DFT results

bromellite (BeO), H substitutional on O, +1 charge state, 1 × 10²⁰ defects per cm³, excluding phonon scattering by free carriers by HSE06 (partly with r²SCAN force constants) + T-matrix and Boltzmann transport (remark: the same calculation in r2SCAN missed its lab check on dopants that give free carriers) => average phonon-defect scattering rate at 3 THz due to the mass difference only 0.12 ns⁻¹, average phonon-defect scattering rate at 4 THz due to the mass difference only 0.35 ns⁻¹, average phonon-defect scattering rate at 6 THz due to the mass difference only 1.5 ns⁻¹, average phonon-defect scattering rate at 8 THz due to the mass difference only 4.2 ns⁻¹, average phonon-defect scattering rate at 12 THz due to the mass difference only 25 ns⁻¹, average phonon-defect scattering rate at 16 THz due to the mass difference only 48 ns⁻¹
MgO (Fm-3m), Sb on Mg's site, charge +3, no free-carrier scattering, 1e20 defects/cm³ by HSE06 (partly with r²SCAN force constants) + T-matrix and Boltzmann transport (remark: the same calculation in r2SCAN missed its lab check on dopants that give free carriers) => average phonon-defect scattering rate at 2 THz due to the mass difference only 2.4 ns⁻¹, average phonon-defect scattering rate at 3 THz due to the mass difference only 33 ns⁻¹, average phonon-defect scattering rate at 4 THz due to the mass difference only 400 ns⁻¹, average phonon-defect scattering rate at 6 THz due to the mass difference only 68 ns⁻¹, average phonon-defect scattering rate at 8 THz due to the mass difference only 29 ns⁻¹, average phonon-defect scattering rate at 12 THz due to the mass difference only 21 ns⁻¹